Relaxed structures from a DFT study of Al on Si's site next to Mg on Si's site in SiC (P63mc); 4H polytype, on the hexagonal site of Si and the quasi-cubic site of Si

They can include metastable forms, forms that only their symmetry keeps from distorting, and reference structures, such as a clean host or a free molecule. Many lattices were held, and may come from another functional. Learned potentials proposed many of the starting structures, and made any amorphous part.

A supercell with the defect (1 Al, 80 C, 1 Mg and 78 Si atoms, charge -1, net moment 2 μB), relaxed in HSE06:
160
Lattice="-6.1558 10.6622 0 7.6948 -2.6655 -10.0772 -12.3116 -5.3311 0" pbc="T T T"
Si -6.19 -0.034 -10.062
Si -3.044 -0.028 -10.056
C -6.155 -5.329 -8.189
C -3.076 -5.33 -8.19
C -7.702 -2.667 -8.194
C -4.612 -2.66 -8.197
C -1.534 -2.666 -8.187
C 1.536 -2.667 -8.194
C 4.616 -2.664 -8.187
C -9.239 -0.003 -8.193
C -6.17 -0.008 -8.164
C -3.059 -0.006 -8.159
C 0.005 -0.001 -8.186
C 3.078 -0.002 -8.187
C -10.774 2.665 -8.188
C -7.692 2.665 -8.196
C -1.537 2.667 -8.188
C 1.54 2.665 -8.187
C -6.154 5.329 -8.192
C -3.078 5.329 -8.194
C -0.002 5.334 -8.186
C -4.614 2.662 -8.096
Si -4.614 -6.221 -7.561
Si -3.076 -3.554 -7.563
Si 0 -3.561 -7.56
Si -6.156 -3.544 -7.577
Si -7.706 -0.892 -7.554
Si -4.616 -0.885 -7.559
Si 1.539 -0.893 -7.559
Si 4.616 -0.89 -7.557
Si -9.227 1.776 -7.569
Si -6.15 1.78 -7.551
Si -0.002 1.778 -7.558
Si 3.075 1.775 -7.559
Si -7.691 4.438 -7.563
Si -1.542 4.442 -7.558
Si 1.535 4.444 -7.557
Si -3.084 7.102 -7.566
Si -1.528 -0.894 -7.546
Si -3.08 1.782 -7.547
Si -4.616 4.435 -7.55
Si -0.002 7.11 -7.55
C -7.697 -6.219 -5.662
C -9.237 -3.555 -5.663
C -3.08 -3.553 -5.667
C -6.156 -3.529 -5.69
C -10.777 -0.886 -5.661
C -7.7 -0.888 -5.664
C -4.614 -0.88 -5.664
C -1.535 -0.892 -5.653
C 1.536 -0.891 -5.664
C -12.314 1.783 -5.655
C -9.223 1.772 -5.684
C -6.16 1.771 -5.653
C 0.001 1.777 -5.661
C -10.771 4.444 -5.665
C -7.694 4.439 -5.666
C -4.62 4.448 -5.652
C -1.541 4.445 -5.66
C -6.164 7.105 -5.665
C -3.095 7.102 -5.685
C -3.066 1.775 -5.648
Si -6.155 -5.312 -5.077
Si -10.773 -2.662 -5.038
Si -7.698 -2.66 -5.049
Si -4.613 -2.653 -5.048
Si -1.541 -2.668 -5.036
Si -12.314 0.01 -5.033
Si -9.234 0.004 -5.042
Si -6.158 0.001 -5.039
Si -3.072 0.004 -5.036
Si 0.002 0.001 -5.036
Si 3.075 -0.002 -5.039
Si -10.757 2.66 -5.033
Si -7.691 2.662 -5.037
Si -4.615 2.664 -5.044
Si -1.535 2.67 -5.034
Si -9.23 5.331 -5.042
Si -6.157 5.33 -5.037
Si -3.084 5.334 -5.035
Si -4.624 7.992 -5.039
Si -1.561 7.987 -5.023
C -9.25 -5.336 -3.156
C -7.7 -2.64 -3.167
C -4.604 -2.629 -3.165
C -9.22 -0.01 -3.155
C -14.005 2.595 -3.193
C -10.617 2.605 -3.197
C -9.219 5.329 -3.158
C -12.305 5.596 -3.231
C -4.66 7.996 -3.15
C -10.775 -2.664 -3.147
C -12.312 0.011 -3.144
C -6.152 -0.002 -3.149
C -3.072 0.009 -3.147
C -0.006 0.001 -3.148
C -7.656 2.667 -3.149
C -4.607 2.657 -3.15
C -1.531 2.671 -3.145
C -6.156 5.328 -3.148
C -3.092 5.307 -3.148
C -7.706 7.996 -3.147
Si -10.78 -4.443 -2.517
Si -7.743 -4.415 -2.506
Si -12.31 -1.765 -2.518
Si -9.24 -1.771 -2.516
Si -6.152 -1.774 -2.521
Si -3.071 -1.76 -2.516
Si -13.876 0.897 -2.53
Si -10.759 0.899 -2.524
Si -7.687 0.892 -2.523
Si -4.614 0.888 -2.521
Si -1.536 0.897 -2.518
Si -15.414 3.532 -2.531
Si -9.205 3.543 -2.526
Si -3.078 3.546 -2.521
Mg -12.324 3.569 -2.51
Si -6.137 3.552 -2.521
Si -7.689 6.218 -2.516
Si -4.62 6.218 -2.524
Si -10.721 6.263 -2.512
Si -6.172 8.885 -2.52
C -13.936 6.269 -0.66
C -10.68 6.274 -0.662
C -10.793 -4.443 -0.622
C -12.31 -1.774 -0.623
C -9.239 -1.763 -0.623
C -6.154 -1.78 -0.627
C -13.864 0.867 -0.626
C -10.757 0.877 -0.626
C -7.691 0.89 -0.625
C -4.618 0.887 -0.623
C -1.541 0.897 -0.622
C -3.08 3.546 -0.623
C -15.399 3.551 -0.626
C -9.22 3.555 -0.623
C -6.147 3.554 -0.622
C -7.672 6.22 -0.62
C -4.613 6.219 -0.626
C -9.222 8.908 -0.621
C -6.161 8.888 -0.623
C -12.31 3.468 -0.384
Si -10.774 -2.666 -0.005
Si -7.707 -2.667 -0.011
Si -12.31 0.004 -0.011
Si -9.23 -0.001 -0.003
Si -6.157 -0.005 -0.006
Si -3.075 0.008 0.001
Si -0.009 0.001 -0.001
Si -7.689 2.666 -0.002
Si -4.616 2.661 -0.001
Si -1.537 2.668 -0.003
Si -15.397 5.337 -0.014
Si -9.225 5.341 -0.01
Si -6.147 5.331 -0.002
Si -3.084 5.321 -0.008
Al -12.308 5.387 -0.011
Si -10.757 7.998 -0.012
Si -7.695 7.998 0
Si -4.622 7.996 -0.006

A supercell with the defect (1 Al, 80 C, 1 Mg and 78 Si atoms, charge -1), relaxed in HSE06:
160
Lattice="-6.1558 10.6622 0 7.6948 -2.6655 -10.0772 -12.3116 -5.3311 0" pbc="T T T"
Si -6.191 -0.035 -10.059
Si -3.043 -0.03 -10.054
C -6.155 -5.328 -8.189
C -3.076 -5.33 -8.191
C -7.703 -2.667 -8.194
C -4.612 -2.66 -8.197
C -1.534 -2.666 -8.188
C 1.536 -2.667 -8.194
C 4.616 -2.664 -8.187
C -9.24 -0.003 -8.193
C -6.172 -0.009 -8.162
C -3.059 -0.007 -8.158
C 0.005 -0.001 -8.186
C 3.078 -0.002 -8.187
C -10.774 2.665 -8.188
C -7.692 2.665 -8.196
C -1.537 2.667 -8.188
C 1.54 2.666 -8.187
C -6.154 5.329 -8.192
C -3.078 5.329 -8.195
C -0.002 5.334 -8.186
C -4.614 2.66 -8.097
Si -4.614 -6.221 -7.561
Si -3.077 -3.553 -7.563
Si 0 -3.561 -7.561
Si -6.156 -3.544 -7.578
Si -7.707 -0.892 -7.553
Si -4.616 -0.884 -7.558
Si 1.539 -0.893 -7.559
Si 4.615 -0.89 -7.557
Si -9.228 1.776 -7.568
Si -6.151 1.779 -7.55
Si -0.002 1.778 -7.559
Si 3.075 1.775 -7.559
Si -7.691 4.438 -7.563
Si -4.616 4.435 -7.55
Si -1.543 4.442 -7.558
Si 1.535 4.444 -7.557
Si -3.084 7.102 -7.566
Si -1.528 -0.894 -7.546
Si -3.08 1.781 -7.547
Si -0.002 7.11 -7.549
C -7.698 -6.218 -5.663
C -9.237 -3.554 -5.664
C -3.08 -3.552 -5.667
C -6.156 -3.528 -5.692
C -10.776 -0.886 -5.661
C -7.701 -0.888 -5.663
C -4.614 -0.88 -5.664
C -1.534 -0.892 -5.653
C 1.536 -0.891 -5.665
C -12.314 1.784 -5.655
C -9.223 1.773 -5.684
C -6.16 1.772 -5.653
C 0.001 1.778 -5.661
C -10.771 4.444 -5.666
C -7.694 4.44 -5.667
C -4.62 4.449 -5.653
C -1.541 4.446 -5.66
C -6.163 7.105 -5.665
C -3.094 7.103 -5.684
C -3.066 1.776 -5.648
Si -6.155 -5.311 -5.081
Si -10.773 -2.661 -5.038
Si -7.698 -2.659 -5.05
Si -4.613 -2.653 -5.049
Si -1.541 -2.668 -5.036
Si -12.314 0.011 -5.033
Si -9.234 0.005 -5.042
Si -6.158 0.002 -5.039
Si -3.072 0.004 -5.036
Si 0.002 0.001 -5.036
Si 3.075 -0.001 -5.04
Si -10.756 2.661 -5.029
Si -7.691 2.663 -5.037
Si -4.614 2.665 -5.043
Si -1.535 2.671 -5.034
Si -9.23 5.331 -5.043
Si -6.157 5.33 -5.038
Si -3.083 5.334 -5.035
Si -4.624 7.992 -5.039
Si -1.559 7.989 -5.023
C -9.252 -5.335 -3.157
C -7.7 -2.639 -3.167
C -4.605 -2.629 -3.166
C -9.221 -0.01 -3.155
C -14.003 2.599 -3.191
C -10.622 2.609 -3.195
C -9.219 5.328 -3.159
C -12.307 5.601 -3.236
C -4.659 7.997 -3.151
C -10.775 -2.663 -3.147
C -12.312 0.012 -3.144
C -6.152 -0.001 -3.149
C -3.072 0.009 -3.147
C -0.007 0.001 -3.148
C -7.657 2.667 -3.148
C -4.606 2.658 -3.15
C -1.531 2.671 -3.145
C -6.156 5.328 -3.149
C -3.091 5.309 -3.148
C -7.706 7.996 -3.147
Si -10.781 -4.443 -2.517
Si -7.746 -4.414 -2.508
Si -12.31 -1.764 -2.519
Si -9.241 -1.77 -2.516
Si -6.153 -1.774 -2.521
Si -3.071 -1.761 -2.516
Si -13.874 0.9 -2.53
Si -10.758 0.903 -2.526
Si -7.688 0.892 -2.523
Si -4.614 0.889 -2.521
Si -1.537 0.897 -2.518
Si -15.414 3.533 -2.53
Si -9.207 3.541 -2.528
Si -3.078 3.547 -2.521
Mg -12.32 3.576 -2.506
Si -6.137 3.552 -2.521
Si -7.688 6.218 -2.517
Si -4.62 6.219 -2.525
Si -10.72 6.263 -2.514
Si -6.172 8.885 -2.52
C -13.937 6.27 -0.661
C -10.68 6.273 -0.662
C -10.794 -4.443 -0.622
C -12.31 -1.773 -0.623
C -9.24 -1.763 -0.623
C -6.155 -1.78 -0.627
C -13.864 0.867 -0.625
C -10.757 0.878 -0.627
C -7.691 0.89 -0.625
C -4.618 0.887 -0.623
C -1.541 0.897 -0.622
C -3.08 3.546 -0.623
C -15.4 3.551 -0.625
C -9.221 3.554 -0.622
C -6.147 3.555 -0.622
C -7.672 6.22 -0.62
C -4.613 6.219 -0.627
C -9.222 8.907 -0.621
C -6.161 8.888 -0.623
C -12.312 3.464 -0.381
Si -10.774 -2.666 -0.005
Si -7.708 -2.667 -0.012
Si -12.309 0.005 -0.012
Si -9.23 -0.001 -0.003
Si -6.157 -0.005 -0.007
Si -3.075 0.008 0
Si -0.01 0.001 -0.001
Si -7.689 2.666 -0.003
Si -4.617 2.661 -0.001
Si -1.538 2.669 -0.003
Si -15.397 5.337 -0.014
Si -9.225 5.34 -0.01
Si -6.147 5.331 -0.002
Si -3.084 5.321 -0.008
Al -12.309 5.388 -0.012
Si -10.757 7.998 -0.013
Si -7.696 7.998 0
Si -4.622 7.996 -0.006
